{"formula": "Li5K27Si32", "sg": "No. 1", "xc": "mBJ", "theoretical E_g^dir − E_g (mBJ) [eV]": 0.05}
{"formula": "HfPd2Ba4O8", "sg": "No. 71", "xc": "mBJ", "theoretical E_g^dir − E_g (mBJ) [eV]": 0.39}